## monoclinic Sn2KSe4 (Cm, #8)
r2SCAN+rVV10 results
largest principal effective mass of holes: 6.03 m_0
energy separation to the next band at the valence band maximum: 0.48 eV
minimum interband spacing to the next-higher band over near-edge electron states: 0.52 eV
closest approach in energy of the top valence band to the next lower band around the VBM: 0.25 eV
maximum electron or hole effective mass over all directions: 6.03 m_0

## ReAlSi (C2)
r2SCAN+rVV10 results
largest principal effective mass of holes: 13 m_0
energy separation to the next band at the valence band maximum: 0.89 eV
minimum interband spacing to the next-higher band over near-edge electron states: 0.49 eV
closest approach in energy of the top valence band to the next lower band around the VBM: 0.80 eV
max(⟨m_e*⟩, ⟨m_h*⟩): 0.52 m_0
contrast in directionality between electrons and holes: 29.5

## rhombohedral SnHfSr2O6 (R-3, #148)
DFT (r2SCAN) results
largest principal effective mass of holes: 2.83 m_0
energy separation to the next band at the valence band maximum: 0.62 eV
minimum interband spacing to the next-higher band over near-edge electron states: 1.02 eV
closest approach in energy of the top valence band to the next lower band around the VBM: 0.00 eV
energy of the lowest opposite-spin conduction state above the conduction band minimum: 0.00 eV
absolute VBM offset between spin channels: 0.00 eV

## trigonal HgLiNaS2 (P3m1, #156)
DFT (r2SCAN) results
largest principal effective mass of holes: 2.25 m_0
energy separation to the next band at the valence band maximum: 0.00 eV
minimum same-k energy spacing from the lowest conduction band to the next near the conduction band minimum: 3.70 eV
closest approach in energy of the top valence band to the next lower band around the VBM: 0.00 eV
energy of the lowest opposite-spin conduction state above the conduction band minimum: 0.00 eV
absolute VBM offset between spin channels: 0.00 eV

## monoclinic Sn3O4 (P21/c, #14)
r2SCAN+rVV10 results
largest principal effective mass of holes: 2.11 m_0
energy separation to the next band at the valence band maximum: 0.17 eV
minimum interband spacing to the next-higher band over near-edge electron states: 0.52 eV
closest approach in energy of the top valence band to the next lower band around the VBM: 0.00 eV
max(⟨m_e*⟩, ⟨m_h*⟩): 1.59 m_0

## KLi2Sb (Fm-3m)
DFT (r2SCAN) results
largest principal effective mass of holes: 0.438 m_0
energy separation to the next band at the valence band maximum: 0.00 eV
maximum electron or hole effective mass over all directions: 0.48 m_0

## trigonal Mn2MgSb2 (P-3m1, #164)
DFT (r2SCAN) results
largest principal effective mass of holes: 1.70 m_0
energy separation to the next band at the valence band maximum: 0.13 eV
minimum interband spacing to the next-higher band over near-edge electron states: 0.13 eV
closest approach in energy of the top valence band to the next lower band around the VBM: 0.00 eV

## tetragonal Cd7Te6I2 (P-4m2, #115)
r2SCAN+rVV10 results
largest principal effective mass of holes: 6.55 m_0
energy separation to the next band at the valence band maximum: 0.00 eV
minimum interband spacing to the next-higher band over near-edge electron states: 0.70 eV
closest approach in energy of the top valence band to the next lower band around the VBM: 0.00 eV
avg. intralayer electron eff. mass: 0.13 m_0

## cubic NbAgO3
DFT (r2SCAN) results
largest principal effective mass of holes: 1.85 m_0
energy separation to the next band at the valence band maximum: 0.58 eV
minimum interband spacing to the next-higher band over near-edge electron states: 0.85 eV
closest approach in energy of the top valence band to the next lower band around the VBM: 0.33 eV
electron Fermi surface complexity factor: 8.2

## monoclinic Sn2SiS4 (P2/c, #13)
r2SCAN+rVV10 results
largest principal effective mass of holes: 14.68 m_0
energy separation to the next band at the valence band maximum: 0.68 eV
minimum interband spacing to the next-higher band over near-edge electron states: 0.37 eV
closest approach in energy of the top valence band to the next lower band around the VBM: 0.29 eV
average in-plane hole effective mass: 0.19 m_0

## CaSnAsBr3 (P3m1)
r2SCAN+rVV10 results
remark: or more
largest principal effective mass of holes: 50 m_0

## GaGeS (R-3m)
r2SCAN+D4 results
remark: or more
largest principal effective mass of holes: 50 m_0

## tetragonal Cu4SrBaO4 (I-4m2, #119)
DFT (r2SCAN) results
largest principal effective mass of holes: 8.43 m_0
energy separation to the next band at the valence band maximum: 0.09 eV
minimum interband spacing to the next-higher band over near-edge electron states: 0.23 eV
closest approach in energy of the top valence band to the next lower band around the VBM: 0.00 eV

## monoclinic MgP4 (P21/c, #14)
DFT (r2SCAN) results
largest principal effective mass of holes: 1.06 m_0
energy separation to the next band at the valence band maximum: 0.59 eV
minimum interband spacing to the next-higher band over near-edge electron states: 0.69 eV
closest approach in energy of the top valence band to the next lower band around the VBM: 0.50 eV
energy of the lowest opposite-spin conduction state above the conduction band minimum: 0.00 eV
absolute VBM offset between spin channels: 0.00 eV

## TlSe-type InTlS2 (I4/mcm, #140)
r2SCAN+rVV10 results
largest principal effective mass of holes: 1.85 m_0
energy separation to the next band at the valence band maximum: 1.17 eV
minimum interband spacing to the next-higher band over near-edge electron states: 1.72 eV
closest approach in energy of the top valence band to the next lower band around the VBM: 1.08 eV
max(⟨m_e*⟩, ⟨m_h*⟩): 0.57 m_0
contrast in directionality between electrons and holes: 8.8

## hexagonal Be2ZnBaO4 (P-62c, #190)
DFT (r2SCAN) results
largest principal effective mass of holes: 1.78 m_0
energy separation to the next band at the valence band maximum: 0.00 eV
minimum interband spacing to the next-higher band over near-edge electron states: 0.25 eV
closest approach in energy of the top valence band to the next lower band around the VBM: 0.00 eV

## Li2ZrN2 (P-3m1)
DFT (r2SCAN) results
largest principal effective mass of holes: 3.07 m_0
energy separation to the next band at the valence band maximum: 0.00 eV
minimum interband spacing to the next-higher band over near-edge electron states: 2.60 eV
closest approach in energy of the top valence band to the next lower band around the VBM: 0.00 eV
energy of the lowest opposite-spin conduction state above the conduction band minimum: 0.00 eV
absolute VBM offset between spin channels: 0.00 eV

## rutile GeO2
DFT (r2SCAN) results
largest principal effective mass of holes: 1.88 m_0
energy separation to the next band at the valence band maximum: 0.82 eV
minimum interband spacing to the next-higher band over near-edge electron states: 4.07 eV
closest approach in energy of the top valence band to the next lower band around the VBM: 0.72 eV

## cubic BiTlCs2Br6 (Fm-3m, #225)
r2SCAN+rVV10 results
largest principal effective mass of holes: 0.16 m_0
energy separation to the next band at the valence band maximum: 1.98 eV
minimum interband spacing to the next-higher band over near-edge electron states: 0.00 eV
closest approach in energy of the top valence band to the next lower band around the VBM: 1.89 eV
max(⟨m_e*⟩, ⟨m_h*⟩): 0.29 m_0

## InGaS3 (Cmc21)
r2SCAN+rVV10 results
largest principal effective mass of holes: 2.56 m_0
energy separation to the next band at the valence band maximum: 0.51 eV
minimum interband spacing to the next-higher band over near-edge electron states: 0.52 eV
closest approach in energy of the top valence band to the next lower band around the VBM: 0.02 eV

## cubic CdS (Pm-3n, #223)
DFT (r2SCAN) results
largest principal effective mass of holes: 0.78 m_0
energy separation to the next band at the valence band maximum: 0.00 eV
minimum same-k energy spacing from the lowest conduction band to the next near the conduction band minimum: 1.93 eV
closest approach in energy of the top valence band to the next lower band around the VBM: 0.00 eV
experiment: CdS (wurtzite, zincblende): hole mass 0.8 m_e (300 K)

## orthorhombic ordered Ba0.5Sr0.5O (Pmmn, #59)
a calculation of effective masses (r2SCAN on HSE06's structure, without spin-orbit coupling) results
remark: or more
largest principal effective mass of holes: 50 m_0

## monoclinic Ag2TeBr6 (C2/m, #12)
r2SCAN+rVV10 results
largest principal effective mass of holes: 2.96 m_0
energy separation to the next band at the valence band maximum: 0.27 eV
minimum interband spacing to the next-higher band over near-edge electron states: 0.24 eV
closest approach in energy of the top valence band to the next lower band around the VBM: 0.04 eV
average in-plane hole effective mass: 2.54 m_0

## orthorhombic Hg2SiO4 (Fddd, #70)
r2SCAN+rVV10 results
largest principal effective mass of holes: 5.98 m_0
energy separation to the next band at the valence band maximum: 0.61 eV
minimum interband spacing to the next-higher band over near-edge electron states: 2.56 eV
closest approach in energy of the top valence band to the next lower band around the VBM: 0.30 eV
energy of the lowest opposite-spin conduction state above the conduction band minimum: 0.00 eV
absolute VBM offset between spin channels: 0.00 eV

## rhombohedral BiAgLi6O6 (R-3m, #166)
DFT (r2SCAN) results
largest principal effective mass of holes: 1.99 m_0
energy separation to the next band at the valence band maximum: 0.46 eV
minimum interband spacing to the next-higher band over near-edge electron states: 2.91 eV
closest approach in energy of the top valence band to the next lower band around the VBM: 0.03 eV
energy of the lowest opposite-spin conduction state above the conduction band minimum: 0.00 eV
absolute VBM offset between spin channels: 0.00 eV

## InS (I4/mmm)
r2SCAN+rVV10 results
largest principal effective mass of holes: 0.56 m_0
energy separation to the next band at the valence band maximum: 1.67 eV
minimum interband spacing to the next-higher band over near-edge electron states: 3.76 eV
closest approach in energy of the top valence band to the next lower band around the VBM: 1.46 eV
max(⟨m_e*⟩, ⟨m_h*⟩): 0.33 m_0
contrast in directionality between electrons and holes: 16.8

## NaP (P212121)
DFT (r2SCAN) results
largest principal effective mass of holes: 1.69 m_0
energy separation to the next band at the valence band maximum: 0.62 eV
minimum interband spacing to the next-higher band over near-edge electron states: 0.36 eV
closest approach in energy of the top valence band to the next lower band around the VBM: 0.38 eV
electron Fermi surface complexity factor: 1.4

## lanarkite-type MoPb2O5
DFT (r2SCAN) results
largest principal effective mass of holes: 41.32 m_0
energy separation to the next band at the valence band maximum: 0.36 eV
minimum interband spacing to the next-higher band over near-edge electron states: 0.17 eV
closest approach in energy of the top valence band to the next lower band around the VBM: 0.21 eV

## tetragonal CuBS2 (I-42d, #122)
r2SCAN+rVV10 results
largest principal effective mass of holes: 0.98 m_0
energy separation to the next band at the valence band maximum: 0.27 eV
minimum interband spacing to the next-higher band over near-edge electron states: 1.15 eV
closest approach in energy of the top valence band to the next lower band around the VBM: 0.23 eV
limited conduction-band density-of-states mass: 0.47 m_0

## cubic VMnSe (F-43m, #216)
DFT (PBE) results
largest principal effective mass of holes: 0.85 m_0
valence-band DOS effective mass: 3.57 m_0
energy separation to the next band at the valence band maximum: 0.00 eV
closest approach in energy of the top valence band to the next lower band around the VBM: 0.00 eV
electron Fermi surface complexity factor: 3.3

## cubic RhAsTe (P213, #198)
r2SCAN+rVV10 results
largest principal effective mass of holes: 0.31 m_0
energy separation to the next band at the valence band maximum: 0.64 eV
minimum interband spacing to the next-higher band over near-edge electron states: 0.00 eV
closest approach in energy of the top valence band to the next lower band around the VBM: 0.37 eV
energy of the lowest opposite-spin conduction state above the conduction band minimum: 0.00 eV
absolute VBM offset between spin channels: 0.00 eV

## triclinic Ga4P4Se3S13 (P1, #1)
r2SCAN+rVV10 results
largest principal effective mass of holes: 2.26 m_0
energy separation to the next band at the valence band maximum: 0.47 eV
minimum interband spacing to the next-higher band over near-edge electron states: 0.02 eV
closest approach in energy of the top valence band to the next lower band around the VBM: 0.34 eV
energy of the lowest opposite-spin conduction state above the conduction band minimum: 0.00 eV
absolute VBM offset between spin channels: 0.00 eV